{"compound": "near-interface As dangling bond with one As, one Ga and one In neighbour and S substituted on the As site, for Al2O3 on As-terminated In0.5Ga0.5As(001)", "system": "1.3 Å into the In0.5Ga0.5As from interface 2, the lower As-terminated (001) face of In0.5Ga0.5As against Al2O3", "method": "HSE", "remark": "one site in one model; not checked against measurements", "passivation reaction energy (negative if exothermic) exchanging atoms with orthorhombic S8 and grey As (Fermi level at mid-gap of In0.5Ga0.5As) [eV]": -0.74}